Computed values

[r²SCAN+D3(BJ)] C9H8BrNO (P-1), at 4 GPa: frequency of the lowest Γ-point optical mode (negative values denote imaginary frequencies) = 70.97 cm-1
[PET-OMat-S (machine-learned potential)] Co4P6N12S (I-43m) (remark: not the ground state): frequency of the lowest Γ-point optical mode (negative values denote imaginary frequencies) = 132.8 cm-1